First-principles data

At the transition-state theory on r2SCAN-D4//PBE0-D3(BJ) level, the gas-phase reaction GaCl2(NEtMe) → GaCl2(NHMe) + C2H4 (remark: not checked against measurements) shows a common logarithm of the unimolecular rate coefficient in the high-pressure limit (s⁻¹), 200 °C of -17.3, a common logarithm of the unimolecular rate coefficient in the high-pressure limit (s⁻¹), 300 °C of -11.9 and a common logarithm of the unimolecular rate coefficient in the high-pressure limit (s⁻¹), 400 °C of -8.2. At the HSE06-D3(BJ)//r2SCAN+rVV10 level, the reaction Cl* + H* → HCl(g) (recombinative desorption) at two top atoms that surface each other across a trough (Ge-Cl and Ge-H) on otherwise H-covered Si(110) (1.25 nm² cell) (remark: not checked against measurements) shows an overall reaction energy, products separated of 2.45 eV. At the r²SCAN level, a Zn atom (bonded to 5 O; to 4 O without the defect; 2.49 Å from the defect) at interstitial H (charge -1; as a hydroxyl; nearest metals Ga at 2.4 Å, Zn at 2.5 Å, Ga at 2.6 Å, Zn at 2.6 Å and Zn at 3.0 Å) in low-density amorphous structure of InGaZnO₄ at 5.24 grams per cubic centimetre (remark: not checked against measurements; a learned potential made the glass; metals trap two of the electrons, and in HSE06 such forms are almost never as stable as charge +1; includes a lasting rearrangement of the glass; without the cell's charged background, about 0.2 eV higher per unit of positive charge; with the core hole its sign may differ) shows a Zn 1s binding energy shift in the initial-state approximation, relative to the Zn mean in the pristine film of -0.76 eV and a ΔEB(Zn 1s, initial state) with respect to the same site in the defect-free cell of -0.70 eV. At the B2GP-PLYP-D3(BJ)//ωB97X-D3(BJ) level, the appearance of H⁺ from gaseous GaH₃(PH₃) under electron impact (co-products: GaH₂(PH₃) + 2 e⁻) (remark: not checked against measurements) shows a thermodynamic threshold (T = 0 K) of 16.95 eV.